Computed values

1. Si hopping along O-Si⁴⁺-O at a Si(111)/SiO2 interface, model A (around 1: Si-O-Si 117° and 117°): PET-MAD (a learned potential) ΔEf referenced to the same atom in the Si crystal 3.83 eV, reaction energy ΔE for the diffusion step -1.12 eV
2. P hopping along Si¹⁺-Si³⁺-O at a thick Si(001)/SiO2 interface, model C (entry 16: Si-Si 2.36 Å, Si-O-Si 139°): r2SCAN (CP2K, on a learned potential's structure) ΔEf referenced to the same atom in the Si crystal 1.94 eV, reaction energy ΔE for the diffusion step 1.81 eV
3. As hopping along Ge(for Si¹⁺)-O-Si⁴⁺ at a Si(111)/SiO2 interface, model A (across 17: Si-O-Si 139°) at +0.4% strain: PET-MAD (a learned potential) ΔEf referenced to the same atom in the Si crystal 4.00 eV, reaction energy ΔE for the diffusion step 0.382 eV
4. Si⁰→Si¹⁺→O migration step of gallium at the (110)-oriented Si/SiO2 interface (structural model A, entry no. 60, Si–Si = 2.45 Å, Si–O–Si = 150°): r2SCAN (VASP, on a learned potential's structure, mesh: 2, spin orbit: False) ΔEf referenced to the same atom in the Si crystal 2.67 eV, migration barrier Em 0.224 eV
5. Si diffusion hop via O-Ge-O, with Ge on the Si⁴⁺ site, in SiO2/Si(111) interface model A (around site 16, ∠Si-O-Si = 139° and 152°): r2SCAN (VASP, relaxed, arrangements: 3) ΔEf referenced to the same atom in the Si crystal 2.92 eV, reaction energy ΔE for the diffusion step -0.0689 eV
6. Pt jump between two O neighbors of Si⁴⁺ in Si(001)/SiO2 interface model A (site 1, Si-O-Si bond angles of 118° and 132°): PET-MAD (a learned potential) ΔEf referenced to the same atom in the Si crystal 3.34 eV, migration barrier Em 1.17 eV
7. N hopping along O-Si⁴⁺-O in amorphous SiO2, model C (around 33: Si-O-Si 126° and 155°): HSE06 ΔEf referenced to the same atom in the Si crystal 2.72 eV, reaction energy ΔE for the diffusion step 0.375 eV, migration barrier Em 2.47 eV
8. antimony diffusing along Si³⁺–O–Si⁴⁺ bridge 19 (bond angle 143°) in SiO2/Si(110) interface model A strained by -1.2%: r2SCAN (VASP, on a learned potential's structure) ΔEf referenced to the same atom in the Si crystal 3.98 eV, reaction energy ΔE for the diffusion step -1.83 eV, migration barrier Em 0.221 eV
9. Ge hopping along Ge(for Si¹⁺)-O-Si³⁺ at a Si(110)/SiO2 interface, model G (across 28: Si-O-Si 150°) at -2.0% strain: HSE06 ΔEf referenced to the same atom in the Si crystal 3.11 eV, reaction energy ΔE for the diffusion step 2.16 eV
10. P hopping along Ge(for Si⁰)-Si²⁺-O at a Si(110)/SiO2 interface, model E (entry 30: Si-Si 2.35 Å, Si-O-Si 138°): PET-MAD (a learned potential) ΔEf referenced to the same atom in the Si crystal 2.73 eV, reaction energy ΔE for the diffusion step 0.0406 eV
11. Sb migration along O-Si⁴⁺-S (S substituting for O) at the Si(110)/SiO2 interface under +1.5% strain (model E, site 25, Si-O-Si angles 157° and 138°): r2SCAN (VASP, relaxed) ΔEf referenced to the same atom in the Si crystal 2.70 eV, reaction energy ΔE for the diffusion step -1.13 eV
12. Cs migration along O-Al-O (Al substituting for Si⁴⁺) in amorphous SiO2 (model A, around site 79, Si-O-Si angles 137° and 138°): HSE06 ΔEf referenced to the same atom in the Si crystal -12.0 eV, reaction energy ΔE for the diffusion step 0.221 eV
13. Be jump between two O neighbors of Si⁴⁺ in Si(001)/SiO2 interface model A (site 15, Si-O-Si bond angles of 140° and 139°): PET-MAD (a learned potential) ΔEf referenced to the same atom in the Si crystal 0.0645 eV, migration barrier Em 1.93 eV
14. palladium diffusing along Si⁴⁺–O–Si⁴⁺ bridge 5 (∠Si–O–Si = 115°) in model D of amorphous SiO2: PET-MAD (a learned potential) ΔEf referenced to the same atom in the Si crystal 3.46 eV, migration barrier Em 0 eV
15. Pb migration along Si⁰–Sn–O (Sn on the Si³⁺ site) at the Si(110)/SiO2 interface (model A, entry 1, Si–Si = 2.33 Å, ∠Si–O–Si = 125°): PET-MAD (a learned potential) ΔEf referenced to the same atom in the Si crystal 1.74 eV, reaction energy ΔE for the diffusion step -0.594 eV
16. carbon diffusion via O-Si⁴⁺-O around site 126 (Si-O-Si bond angles of 162° and 131°) in +1.0%-strained amorphous SiO2 in the presence of an O vacancy: PET-MAD (a learned potential) ΔEf referenced to the same atom in the Si crystal 3.37 eV, reaction energy ΔE for the diffusion step -0.477 eV
17. N hopping along Sn(for Si⁰)-Ge(for Si³⁺)-S(for O) at a rough Si(001)/SiO2 interface (entry 19: Si-Si 2.35 Å, Si-O-Si 140°): PET-MAD (a learned potential) ΔEf referenced to the same atom in the Si crystal -0.212 eV, migration barrier Em 2.07 eV
18. Mg migration along the Si¹⁺–O–Si²⁺ path at the Si(111)/SiO2 interface (model E, across 14, Si–O–Si bond angle 130°): PET-MAD (a learned potential) ΔEf referenced to the same atom in the Si crystal -0.967 eV, migration barrier Em 0.817 eV
19. one carbon atom moving along the Ge-Si¹⁺-O linkage (Si⁰ replaced by Ge) at an interface between Si(110) and SiO2 (model C, entry 47, 2.35 Å Si-Si bond, 141° Si-O-Si angle) strained by -2.0%: r2SCAN (VASP, relaxed, arrangements: 3) ΔEf referenced to the same atom in the Si crystal 1.90 eV, reaction energy ΔE for the diffusion step 1.96 eV
20. C jump NH (O site) → Si⁴⁺ → O at SiO2/Si(001) (model B, ε = -3.0%, around site 12, Si-O-Si = 138° and 133°): r2SCAN (CP2K, on a learned potential's structure) ΔEf referenced to the same atom in the Si crystal 3.58 eV, reaction energy ΔE for the diffusion step 1.18 eV
21. (SiH2)_O→Si⁴⁺→(NH)_O hop of Si at the Si(001)–SiO2 interface (model A, around no. 19, θ(Si–O–Si) = 144°, 155°): PET-MAD (a learned potential) ΔEf referenced to the same atom in the Si crystal 3.39 eV, reaction energy ΔE for the diffusion step 0.0968 eV
22. Si⁰–Si²⁺–O diffusion pathway for arsenic at the interface between (111) silicon and SiO2 (model A, entry 8: Si–Si = 2.41 Å, Si–O–Si = 130°) subjected to -7.0% strain: PET-MAD (a learned potential) ΔEf referenced to the same atom in the Si crystal 3.80 eV, reaction energy ΔE for the diffusion step 0.499 eV
23. Tl jump along Si¹⁺→O→Si⁴⁺ (crossing no. 33, θ(Si–O–Si) = 160°) in SiO2/Si(110) interface structure A strained by -5.2%: PET-MAD (a learned potential) ΔEf referenced to the same atom in the Si crystal 1.82 eV, reaction energy ΔE for the diffusion step 1.30 eV
24. oxygen jump along the Si²⁺–O–Si⁴⁺ bridge (across 20, Si–O–Si angle of 149°) with the bridging oxygen replaced by NH at the +6.0% strained SiO2/Si(001) interface (model B): HSE06 ΔEf referenced to the same atom in the Si crystal 2.65 eV, migration barrier Em 1.41 eV